PBEsol on HSE06 geometries run on 4H-CSi [#186], S_C-F_i, 4H polytype, C(h) site, q = 0, S = 1/2, symmetry ~Cs (remark: probably depends on the cell's size; a mean over unlike nuclei or directions) finished: integrated spin density summed over all C sites = 0.28 electrons, integrated spin density summed over all F sites = 0.00 electrons, integrated spin density summed over all S sites = 0.03 electrons, integrated spin density summed over all Si sites = 0.69 electrons